| crystal | case | theory | remark | result |
|---|---|---|---|---|
| AlH2(N(CH3)3)* → AlH2* + N(CH3)3* on the Ru(0001) surface | - | non-spin-polarized r²SCAN+rVV10//rev-vdW-DF2 in VASP | the same calculation in rev-vdW-DF2 missed its lab check; these minima needn't be the lowest | forward barrier from the local minimum just before the transition state 1.556 eV; reverse barrier from the local minimum just after the transition state 0.595 eV |
| Al at the Σ5 (001) twist grain boundary in fcc Ir | one solute atom per 0.74 nm² | r2SCAN | not checked against measurements | free-surface segregation energy from a substitutional site in bulk Ir (negative if bound) (solute left where the cleavage finds it) -0.28 eV |
| reaction Ti(CH3CH(CH3)O)3(NH)* → Ti(CH3CH(CH3)O)3N* + H* on N/Ti-terminated TiN(100) | - | optB88-vdW//rev-vdW-DF2 | the same calculation in rev-vdW-DF2 missed its lab check | activation barrier from the adsorbed reactant 1.55 eV |
| Si(100)-(2×1), with one OH and one H on each dimer, and every OH on the same side of the row | intact adsorbed BH3, coverage 0.85 per nm² | r²SCAN on r²SCAN+rVV10 geometries | - | shift of the vacuum level by the adsorbate (relative to the adsorbate-free surface) 0.55 eV |